Computed values

HSE06 predicts that Sc2Ag2AlGa in Amm2 (remark: doubtful: the cell and its end members may not have kept one structure) has an alloy formation enthalpy from the P6̄m2 parent compounds ScAgGa and ScAgAl of -1.680 meV per atom.